Q: What does MACE-MPA-0 (machine-learned potential) give for Ti6P2O (C2/m)?
A: The formation energy is -1.35 eV per atom.